DFT results

With r2SCAN, we obtain for Y5Mg4Ag (space group P4/mmm) a Drude plasma frequency of 3.13 eV, an rms electron group velocity at E$_F$ of 3.40 ×10⁵ m/s, a ρ$_0$ × λ of 18.5 ×10⁻¹⁶ Ω m², a smallest principal plasma frequency of 3.08 eV, a plasma frequency along the direction where it is highest of 3.15 eV and a ρλ product along the best axis of 17.7 ×10⁻¹⁶ Ω m².
Calculations on TiCrNi6 (space group P-6m2) with r2SCAN yield a Drude plasma frequency of 2.26 eV, an rms electron group velocity at E$_F$ of 1.44 ×10⁵ m/s, a ρ$_0$ × λ of 17.3 ×10⁻¹⁶ Ω m², a smallest principal plasma frequency of 1.90 eV, a plasma frequency along the direction where it is highest of 2.41 eV and a ρλ product along the best axis of 16.4 ×10⁻¹⁶ Ω m².
Calculations on Au$_2$CLa$_6$ (space group P2$_1$/c, #14) with r2SCAN yield a Drude plasma frequency of 1.93 eV, an rms electron group velocity at E$_F$ of 2.31 ×10⁵ m/s, a ρ$_0$ × λ of 32.2 ×10⁻¹⁶ Ω m², a smallest principal plasma frequency of 1.76 eV, a plasma frequency along the direction where it is highest of 2.05 eV and a ρλ product along the best axis of 29.5 ×10⁻¹⁶ Ω m².
Calculations on Hf$_6$Ir$_5$Mo (space group Cmmm, #65) with r2SCAN yield a Drude plasma frequency of 4.96 eV, an rms electron group velocity at E$_F$ of 5.65 ×10⁵ m/s, a ρ$_0$ × λ of 11.7 ×10⁻¹⁶ Ω m², a smallest principal plasma frequency of 4.63 eV, a plasma frequency along the direction where it is highest of 5.55 eV and a ρλ product along the best axis of 9.58 ×10⁻¹⁶ Ω m².
With r2SCAN, we obtain for AgO (silver(II) oxide) (space group P4$_2$/mmc, #131) a Drude plasma frequency of 3.34 eV, an rms electron group velocity at E$_F$ of 3.79 ×10⁵ m/s, a ρ$_0$ × λ of 17.7 ×10⁻¹⁶ Ω m², a smallest principal plasma frequency of 2.95 eV, a plasma frequency along the direction where it is highest of 4.02 eV and a ρλ product along the best axis of 12.7 ×10⁻¹⁶ Ω m².
Calculations on Fe2Ir3Zn (space group P4/mmm) with r2SCAN yield a Drude plasma frequency of 5.18 eV, an rms electron group velocity at E$_F$ of 6.30 ×10⁵ m/s, a ρ$_0$ × λ of 14.4 ×10⁻¹⁶ Ω m², a smallest principal plasma frequency of 4.24 eV, a plasma frequency along the direction where it is highest of 5.59 eV and a ρλ product along the best axis of 12.2 ×10⁻¹⁶ Ω m².
With r2SCAN, we obtain for Ag$_3$AlSr$_4$ (space group Pmm2, #25) a Drude plasma frequency of 3.14 eV, an rms electron group velocity at E$_F$ of 3.89 ×10⁵ m/s, a ρ$_0$ × λ of 21.9 ×10⁻¹⁶ Ω m², a smallest principal plasma frequency of 2.38 eV, a plasma frequency along the direction where it is highest of 3.72 eV and a ρλ product along the best axis of 16.5 ×10⁻¹⁶ Ω m².
With r2SCAN, we obtain for Pd$_5$RhZr$_2$ (space group Pbam, #55) a Drude plasma frequency of 3.60 eV, an rms electron group velocity at E$_F$ of 4.47 ×10⁵ m/s, a ρ$_0$ × λ of 20.8 ×10⁻¹⁶ Ω m², a smallest principal plasma frequency of 3.45 eV, a plasma frequency along the direction where it is highest of 3.82 eV and a ρλ product along the best axis of 18.8 ×10⁻¹⁶ Ω m².
Calculations on AlGa$_5$Sn (space group P4/mmm, #123) with r2SCAN yield a Drude plasma frequency of 8.65 eV, an rms electron group velocity at E$_F$ of 12.5 ×10⁵ m/s, a ρ$_0$ × λ of 8.72 ×10⁻¹⁶ Ω m², a smallest principal plasma frequency of 8.22 eV, a plasma frequency along the direction where it is highest of 8.86 eV and a ρλ product along the best axis of 8.32 ×10⁻¹⁶ Ω m².
With r2SCAN, we obtain for Ag$_3$PdZn$_6$ (space group P2$_1$/m, #11) a Drude plasma frequency of 7.21 eV, an rms electron group velocity at E$_F$ of 10.8 ×10⁵ m/s, a ρ$_0$ × λ of 10.7 ×10⁻¹⁶ Ω m², a smallest principal plasma frequency of 6.32 eV, a plasma frequency along the direction where it is highest of 7.66 eV and a ρλ product along the best axis of 9.79 ×10⁻¹⁶ Ω m².
With r2SCAN, we obtain for As$_3$SiTi$_2$ (space group P$\bar{4}$m2, #115) a Drude plasma frequency of 3.49 eV, an rms electron group velocity at E$_F$ of 5.07 ×10⁵ m/s, a ρ$_0$ × λ of 21.3 ×10⁻¹⁶ Ω m², a smallest principal plasma frequency of 1.72 eV, a plasma frequency along the direction where it is highest of 4.10 eV and a ρλ product along the best axis of 15.6 ×10⁻¹⁶ Ω m².
Calculations on Ca7Sn2GeN2 (space group Cmmm) with r2SCAN yield a Drude plasma frequency of 1.37 eV, an rms electron group velocity at E$_F$ of 4.73 ×10⁵ m/s, a ρ$_0$ × λ of 138 ×10⁻¹⁶ Ω m², a smallest principal plasma frequency of 0.55 eV, a plasma frequency along the direction where it is highest of 1.83 eV and a ρλ product along the best axis of 81.2 ×10⁻¹⁶ Ω m².
Calculations on Fe$_{17}$H$_3$Th$_2$ (space group R$\bar{3}$m, #166) with r2SCAN yield a Drude plasma frequency of 2.65 eV, an rms electron group velocity at E$_F$ of 2.58 ×10⁵ m/s, a ρ$_0$ × λ of 23.6 ×10⁻¹⁶ Ω m², a smallest principal plasma frequency of 2.48 eV, a plasma frequency along the direction where it is highest of 2.96 eV and a ρλ product along the best axis of 21.4 ×10⁻¹⁶ Ω m².
With r2SCAN, we obtain for CuGeHo (space group P6$_3$/mmc, #194) a Drude plasma frequency of 2.85 eV, an rms electron group velocity at E$_F$ of 4.64 ×10⁵ m/s, a ρ$_0$ × λ of 34.4 ×10⁻¹⁶ Ω m², a smallest principal plasma frequency of 1.83 eV, a plasma frequency along the direction where it is highest of 3.25 eV and a ρλ product along the best axis of 26.6 ×10⁻¹⁶ Ω m².
Calculations on AgAl$_4$Au$_3$Y$_2$ (space group P$\bar{4}$m2, #115) with r2SCAN yield a Drude plasma frequency of 5.31 eV, an rms electron group velocity at E$_F$ of 7.08 ×10⁵ m/s, a ρ$_0$ × λ of 12.9 ×10⁻¹⁶ Ω m², a smallest principal plasma frequency of 4.35 eV, a plasma frequency along the direction where it is highest of 5.74 eV and a ρλ product along the best axis of 11.1 ×10⁻¹⁶ Ω m².
Calculations on orthorhombic K₂PaPd₃S₆ (space group Fmmm) with r2SCAN yield a Drude plasma frequency of 1.28 eV, an rms electron group velocity at E$_F$ of 1.71 ×10⁵ m/s, a ρ$_0$ × λ of 56.1 ×10⁻¹⁶ Ω m², a smallest principal plasma frequency of 0.43 eV, a plasma frequency along the direction where it is highest of 1.71 eV and a ρλ product along the best axis of 32.4 ×10⁻¹⁶ Ω m².
With r2SCAN, we obtain for BNi$_2$Zn (space group C2/m, #12) a Drude plasma frequency of 4.73 eV, an rms electron group velocity at E$_F$ of 4.99 ×10⁵ m/s, a ρ$_0$ × λ of 11.7 ×10⁻¹⁶ Ω m², a smallest principal plasma frequency of 3.18 eV, a plasma frequency along the direction where it is highest of 5.46 eV and a ρλ product along the best axis of 9.03 ×10⁻¹⁶ Ω m².
Calculations on AuNb$_3$Ta$_3$ (space group P$\bar{1}$, #2) with r2SCAN yield a Drude plasma frequency of 2.80 eV, an rms electron group velocity at E$_F$ of 2.49 ×10⁵ m/s, a ρ$_0$ × λ of 17.1 ×10⁻¹⁶ Ω m², a smallest principal plasma frequency of 2.53 eV, a plasma frequency along the direction where it is highest of 2.98 eV and a ρλ product along the best axis of 15.5 ×10⁻¹⁶ Ω m².
Calculations on Sr2Au3In4Bi (space group P-4m2) with r2SCAN yield a Drude plasma frequency of 3.94 eV, an rms electron group velocity at E$_F$ of 7.14 ×10⁵ m/s, a ρ$_0$ × λ of 23.7 ×10⁻¹⁶ Ω m², a smallest principal plasma frequency of 2.67 eV, a plasma frequency along the direction where it is highest of 4.44 eV and a ρλ product along the best axis of 18.9 ×10⁻¹⁶ Ω m².
With r2SCAN, we obtain for Ga$_8$Ni$_4$Sc (space group I4/mmm, #139) a Drude plasma frequency of 4.40 eV, an rms electron group velocity at E$_F$ of 5.55 ×10⁵ m/s, a ρ$_0$ × λ of 15.7 ×10⁻¹⁶ Ω m², a smallest principal plasma frequency of 4.18 eV, a plasma frequency along the direction where it is highest of 4.50 eV and a ρλ product along the best axis of 15.6 ×10⁻¹⁶ Ω m².
With r2SCAN+rVV10, we obtain for Y4ScTe5 (space group I4/m) a Drude plasma frequency of 4.58 eV, an rms electron group velocity at E$_F$ of 6.02 ×10⁵ m/s, a ρ$_0$ × λ of 14.9 ×10⁻¹⁶ Ω m², a smallest principal plasma frequency of 4.32 eV, a plasma frequency along the direction where it is highest of 5.07 eV and a ρλ product along the best axis of 12.8 ×10⁻¹⁶ Ω m².
With r2SCAN+rVV10, we obtain for Ag$_2$Br$_8$PbPd (space group P2/m, #10) a Drude plasma frequency of 1.15 eV, an rms electron group velocity at E$_F$ of 2.02 ×10⁵ m/s, a ρ$_0$ × λ of 90.0 ×10⁻¹⁶ Ω m², a smallest principal plasma frequency of 0.54 eV, a plasma frequency along the direction where it is highest of 1.81 eV and a ρλ product along the best axis of 41.2 ×10⁻¹⁶ Ω m².
Calculations on Al$_2$Eu$_3$P$_4$ (space group C2/c, #15) with r2SCAN yield a Drude plasma frequency of 0.25 eV, an rms electron group velocity at E$_F$ of 1.25 ×10⁵ m/s, a smallest principal plasma frequency of 0.20 eV, a plasma frequency along the direction where it is highest of 0.29 eV, a ρλ product along the best axis of 810 ×10⁻¹⁶ Ω m² and a spin polarization of the current of 100 %.
With r2SCAN, we obtain for ordered YGe$_{0.5}$Si$_{0.5}$ (space group P2$_1$/m, #11) a Drude plasma frequency of 3.71 eV, an rms electron group velocity at E$_F$ of 5.06 ×10⁵ m/s, a ρ$_0$ × λ of 18.6 ×10⁻¹⁶ Ω m², a smallest principal plasma frequency of 1.85 eV, a plasma frequency along the direction where it is highest of 5.52 eV and a ρλ product along the best axis of 8.30 ×10⁻¹⁶ Ω m².